[HISS] Si₃C (No. 156): calculated band gap = 0.00 eV
[r²SCAN0+SOC] pyrochlore In₂Si₂O₇: calculated band gap = 5.10 eV